First-principles data

We ran r2SCAN on a (10$\bar{1}$1) slab of SrRhTeO$_{6}$ [P312, No. 149] (O-terminated, with O and Te beneath, from the bulk band edges) and found that its E$_{vac}$ − E$_{CBM}$ is 5.64 eV.
Experimentally, NaBr (Fm-3m) has a surface energy of 0.178 J/m² ((001) face, extrapolated to 0 K, cleavage or contact angle). When a (100) slab of rock-salt NaBr [Fm$\bar{3}$m, No. 225] (NaBr-terminated, with NaBr beneath) is calculated with r2SCAN+rVV10, the specific surface energy is 0.24 J/m2.
We ran r2SCAN on a dilute La solute in FeNi8 [I4/mmm] (remark: it replaces Fe; with a chemical potential of -0.54 eV for the replaced atom) and found that its solution energy relative to the elemental solute is 2.02 eV.
We ran r2SCAN on a (110) slab of Sr$_{2}$PdO$_{3}$ [Immm, No. 71] (terminated by a half-occupied layer of O, with Sr$_{2}$PdO$_{2}$ beneath, from the bulk band edges) and found that its E$_{vac}$ − E$_{CBM}$ is 3.54 eV.
We ran r2SCAN on a (001) slab of WGe$_{2}$ [I4/mmm, No. 139] (Ge-terminated, with W beneath) and found that its electron work function is 4.58 eV.
We ran r2SCAN on the As_Zn–Zn_As double antisite in Zn$_{3}$As$_{2}$O$_{6}$ [Pbam, No. 55] (charge: 0) and found that its swap energy ΔE$_{swap}$ for two nearby atoms is 2.62 eV.
When a (20$\bar{1}$) slab of Ca$_{2}$FeN$_{2}$ [C2/m, No. 12] (Ca-terminated, with CaN$_{2}$ beneath) is calculated with r2SCAN, the local moment on the iron atoms nearest the surface is 2.66 μB.
When Fe on Ga's site next to Sn on Ga's site in wurtzite GaN [P63mc] is calculated with r2SCAN, the (1+/0) charge transition level above the VBM is 1.99 eV.
When the (100) surface of B2 ScPt [Pm-3m] (ending in half a plane of Pt over Sc) is calculated with r2SCAN, the azimuthally averaged tensile surface stress is 1.4 N/m.
When a calcium-on-indium antisite defect in CaIn$_{2}$S$_{4}$ [Cccm, No. 66] is calculated with r2SCAN with HSE06 band edges, the number of unpaired electrons per defect of charge +1 is 0.00, the number of unpaired electrons per defect of charge 0 is 1 and the number of unpaired electrons per defect of charge -1 is 0.00.
We ran r2SCAN+rVV10 with HSE06 band edges on lithium substituting for cadmium in ordered CdSe$_{0.25}$S$_{0.75}$ [R3m, No. 160] (3a site at x = 0, y = 0, z = 0.75, growth conditions giving the lowest defect formation energy) and found that its formation energy (charge +1, Fermi level at VBM) is 1.33 eV, its formation energy (charge 0, Fermi level at VBM) is 1.06 eV and its formation energy (charge -1, Fermi level at VBM) is 1.20 eV.
We ran r2SCAN on a (110) slab of ZrRuRhAl [F$\bar{4}$3m, No. 216] (ZrRuRhAl-terminated, with ZrRuRhAl beneath) and found that its azimuthally averaged tensile surface stress is 3.5 N/m.
We ran r2SCAN on a (10$\bar{1}$1) slab of CaIr$_{2}$P$_{2}$ [P3$_{2}$21, No. 154] (terminated by a half-occupied layer of Ir, with P beneath) and found that its azimuthally averaged tensile surface stress is 0.9 N/m.
We ran HSE06 on S on N's site next to interstitial N in wurtzite AlN [P63mc] and found that its binding energy E$_{b}$ (S$_{\mathrm{N}}^{1+}$ + N$_{\mathrm{i}}^{0}$ ⇌ (S$_{\mathrm{N}}$-N$_{\mathrm{i}}$)$^{1+}$, > 0 is attractive) is -0.44 eV and its binding energy E$_{b}$ (S$_{\mathrm{N}}^{1+}$ + N$_{\mathrm{i}}^{1-}$ ⇌ (S$_{\mathrm{N}}$-N$_{\mathrm{i}}$)$^{0}$, > 0 is attractive) is 0.84 eV.
We ran r2SCAN on a (100) slab of Fe$_{5}$Ga$_{2}$B$_{2}$ [Cmce, No. 64] (Ga-terminated, with 2 Fe beneath) and found that its outward displacement of the outermost Ga atoms relative to the slab centre is -0.19 angstrom.
When a native phosphorus interstitial in Li$_{4}$SrP$_{2}$ [R$\bar{3}$m, No. 166] (at the allowed chemical potentials that minimize its formation energy) is calculated with r2SCAN with HSE06 band edges (remark: further charges may be stable), the defect formation enthalpy with the Fermi energy at midgap is 1.53 eV.
We ran r2SCAN+rVV10 on the (010) surface of Ba2ScInS5 [Cmc21] (ending in S over InS) and found that its outward displacement of the outermost S atoms relative to the slab centre is -0.03 angstrom.
When a (110) slab of scheelite ZrGeO$_{4}$ (O-terminated, with O and ZrGe beneath) is calculated with r2SCAN, the outward displacement of the outermost O atoms relative to the slab centre is 0.24 angstrom.
We ran r2SCAN with HSE06 band edges on magnesium substituting for gallium in La$_{3}$Ga$_{5}$SnO$_{14}$ [P321, No. 150] (3f position, fractional coordinates 0.76, 0, 0.5) (remark: By its imaginary polar vibration the perfect crystal would distort at 0 K, and these numbers are for the undistorted form) and found that its luminescence band width at 300 K for capture of an electron by the defect with charge 0 is 0.64 eV.
We ran HSE06 on an arsenic–silicon defect pair (As$_{\mathrm{B}}$–Si$_{\mathrm{B}}$) in cubic BAs and found that its (0/1-) charge transition level above the VBM is 1.58 eV and its (0/1-) charge transition level below the CBM is 0.24 eV.
We ran r2SCAN on a (101) slab of HoZn$_{3}$ [Pnma, No. 62] (Zn-terminated, with Ho beneath) and found that its electron work function is 3.71 eV.
We ran r2SCAN on a (001) slab of CrB-type CaSi (CaSi-terminated, with CaSi beneath) and found that its electron work function is 3.18 eV.
We ran r2SCAN on the (0001) surface of YRu3Si2 [P6/mmm] (ending in half a plane of YSi2 over 3 Ru) and found that its azimuthally averaged tensile surface stress is 1.8 N/m.
We ran r2SCAN with HSE06 band edges on O on P's site in Ca5Al2P6 [Pbam] (site 4h at 0.16 0.1 0.5, in the growth that favours it most) and found that its formation energy (charge +1, Fermi level at VBM) is 1.21 eV and its formation energy (charge -1, Fermi level at VBM) is 2.89 eV.